Simulation summary

When B4 MgS is calculated with r2SCAN (remark: signs depend on the cell's orientation), the SHG coefficient d31 is -0.60 pm/V and the SHG coefficient d33 is -0.46 pm/V. When the 193Ir Mössbauer spectrum of La₂Ni₃IrSi₄ (space group P4mm) is calculated with r2SCAN, the QS(Ir) is -0.75 mm/s, the Vzz(Ir) is -4.85 ×10²¹ V/m² and the electric field gradient asymmetry η at the iridium nucleus is 0.00. We ran r2SCAN on Ca₄TbO(BO₃)₃ (space group Cm) (300 K) and found that its lattice thermal conductivity without isotope scattering is 1.7 W m-1 K-1 and its heat-capacity-weighted mean anharmonic linewidth relative to frequency (%) is 5.0. When Fd-3m Bi2Ru2O7(100) on I41md TaP(001) is calculated with r2SCAN+rVV10 (remark: the work of separation and contact potential missed their lab checks), the W_sep is 2.59 J m-2 and the contact potential difference Φ(Bi₂Ru₂O₇) − Φ(TaP) is 0.53 eV. We ran r2SCAN on the 197Au Mössbauer spectrum of HfZr₂RhAu₂Al₃ (space group Amm2) and found that its QS(Au) is -1.27 mm/s, its Vzz(Au) is -11.9 ×10²¹ V/m² and its electric field gradient asymmetry η at the gold nucleus is 0.24. We ran HSE06 with a spin-orbit shift on a TeO₂/BiITe van der Waals heterostructure and found that its calculated band gap of BiITe is 0.974 eV and its calculated band gap of TeO₂ is 3.665 eV. When BaSr₂Re₂O₉ (space group R-3m) is calculated with r2SCAN, the Vzz(Ba) is -4.13 ×10²¹ V/m², the electric field gradient asymmetry η at the barium nucleus is 0.21, the modulus of the barium nuclear quadrupole coupling e²Qq/h is 23.6 MHz, the highest NQR transition frequency for Ba is 11.9 MHz, the Vzz(Sr) is -0.59 ×10²¹ V/m² and the electric field gradient asymmetry η at the strontium nucleus is 0.14. When YTa₂Fe₂ (space group I4/mmm) is calculated with r2SCAN + SOC, the MAE/V is -0.60 MJ/m³ and the MAE is -0.17 meV per magnetic atom. When ZrMn3Pt12 (space group P4/mmm) is calculated with r2SCAN + SOC, the local orbital moment on Zr for spin quantisation along the c axis is 0.008 μB and the orbital moment of Zr for a-axis magnetisation is 0.009 μB. We ran r2SCAN + SOC on Cr3Fe3GeAs2 (space group P-62m) and found that its local orbital moment on Cr for spin quantisation along the c axis is -0.005 μB, its local orbital moment on Fe for spin quantisation along the c axis is 0.046 μB, its local orbital moment on As for spin quantisation along the c axis is 0.003 μB, its orbital moment of Cr for a-axis magnetisation is -0.005 μB and its orbital moment of As for a-axis magnetisation is 0.002 μB. When In_Hf in o-HfO₂ (space group Pca2₁) (under the most favorable growth conditions for the defect) is calculated with r2SCAN with HSE06 band edges (remark: further charges may be stable), the E_f(q = +1, EF = E_VBM) is 1.48 eV, the E_f(q = 0, EF = E_VBM) is 1.98 eV and the E_f(q = -1, EF = E_VBM) is 2.81 eV. When NiPd₂Cu (space group R-3m) is calculated with r2SCAN + SOC, the orbital moment of Pd for a-axis magnetisation is 0.018 μB. When the 197Au Mössbauer spectrum of Sr6AgAu2N (space group P21/c) is calculated with r2SCAN, the QS(Au) is 0.99 mm/s, the Vzz(Au) is 8.57 ×10²¹ V/m² and the electric field gradient asymmetry η at the gold nucleus is 0.74. When Zn₂Ga₂O₅ (space group R3m) is calculated with r2SCAN + SOC, the thermopower S (undoped, a direction, 900 K) is -677 μV K⁻¹ and the intrinsic Scc(900 K) is -964 μV K⁻¹. When cooperite (PtS) is calculated with PBE0, the formation energy from the elements is -0.65 eV per atom. Experimentally, it has a formation enthalpy of -82.4 kJ/mol (cooperite, 298.15 K). When AgGeSbO₅ (space group C2/c) is calculated with GW (G0W0@r2SCAN), the calculated bandgap is 3.10 eV. We ran r2SCAN + SOC on Sr₄AsNTe (space group Cmcm) (remark: The undoped crystal's own electrons and holes change the coefficient by 10 μV/K or more up to 10¹⁹ per cm³ at 900 K, and the second set's often at heavier doping and lower temperature too. Those values hang on the gap, and on giving electrons and holes the same relaxation time. r2SCAN usually makes a gap too narrow. HSE06 gives these bands a gap of 1.13 eV) and found that its intrinsic conductivity normalised by the relaxation time τ at room temperature is 3.4e-06 ×10¹⁸ per Ω m s. When Ru(0001) on LiAlO2(100) (γ-LiAlO2 structure) is calculated with r2SCAN+rVV10 with HSE06 band edges, the barrier height ΦBn is 2.83 eV. When ZrTi3Mn2 (space group P4/mmm) is calculated with r2SCAN + SOC, the local orbital moment on Mn for spin quantisation along the c axis is 0.011 μB and the orbital moment of Mn for a-axis magnetisation is 0.013 μB. We ran r2SCAN+rVV10 on C₆H₄Br₅Mo₂S₄ (space group R-3) and found that its energy above the hull (EAH) is 237 meV/atom, its cohesive energy of the solid is 4.31 eV per atom and its calculated density is 3.29 g/cm³. When BaMg2Ir (space group Cmcm) is calculated with r2SCAN, the Vzz(Ir) is 13.9 ×10²¹ V/m², the electric field gradient asymmetry η at the iridium nucleus is 0.46, the modulus of the iridium nuclear quadrupole coupling e²Qq/h is 274 MHz and the highest NQR transition frequency for Ir is 142 MHz. We ran r2SCAN on La₂Pt₄In₅ (space group Fmmm) and found that its Vzz(Pt) is -11.7 ×10²¹ V/m² and its electric field gradient asymmetry η at the platinum nucleus is 0.65. We ran r2SCAN + SOC on Ni₂RhGa (space group P4/mmm) and found that its MAE/V is -0.13 MJ/m³ and its MAE is -0.020 meV per magnetic atom. We ran HSE06 + SOC on hole-type charge carriers in NaSr₂IO₆ (space group P2₁/c) (remark: The holes are so heavy that they may hop rather than move in bands, which the calculation assumes) and found that its peak relaxation-time-normalized power factor at room temperature is 11 ×10¹⁰ W/(m K² s), its peak relaxation-time-normalized power factor at 600 K is 11 ×10¹⁰ W/(m K² s) and its peak relaxation-time-normalized power factor at 900 K is 11 ×10¹⁰ W/(m K² s).